Computed values

1. tetragonal ordered In0.75Al0.25N (No. 121), (102) surface: r²SCAN γ_surf 1.73 J/m^2
2. Pd (Fm-3m): r²SCAN volumetric mass density 11.80 g/cm^3, decomposition energy ΔEd (compound minus competing phases) 0 meV/atom, crystal binding energy relative to isolated atoms 4.10 eV per atom, electronic DOS g(EF) 1.38 per eV per atom; vs observed: density 12.02 g/cm³ (at STP), cohesive energy 93 kcal/mol (heat of atomization)